Computed values

B3LYP-D4/C-PCM with no outer waters predicts that the aqueous [Zn(H2PO2)(H2O)5]⁺ ion (octahedral, singlet, ligand bound by 1 O; ligand, in any protonation state: hypophosphite) has a Zn–O(ligand) distance of 2.039 Å, a r_min(Zn–O_water) of 2.132 Å and a largest Zn–Ow bond distance of 2.163 Å.

B3LYP-D4/C-PCM with no outer waters predicts that the neutral complex [Zn(SO3)(H2O)5] in water (octahedral, singlet, ligand bound by 1 O; ligand, in any protonation state: sulfite) has a Zn–O(ligand) distance of 2.042 Å, a r_min(Zn–O_water) of 2.145 Å and a largest Zn–Ow bond distance of 2.170 Å.

B3LYP-D4/C-PCM with no outer waters gives the neutral complex [Zn(HO2)(OH)(H2O)3] in water (distorted trigonal bipyramidal, singlet, ligand bound by 1 O, protonated at O; ligand, in any protonation state: peroxide) a Zn–O(ligand) distance of 1.978 Å, a zinc–hydroxide bond length of 1.915 Å, a r_min(Zn–O_water) of 2.143 Å and a largest Zn–Ow bond distance of 2.252 Å.